Computed values

## GeZn₂O₃ (space group C2, #5)
PBE results
mean distance d_avg of the 4 nearest atoms from the Ge site: 2.068 Å

## GeSi2O6 (space group C2), on the lattice of SnSi2O6
PBEsol results
remark: doubtful
mean distance d_avg of the 4 nearest atoms from the Ge site: 1.764 Å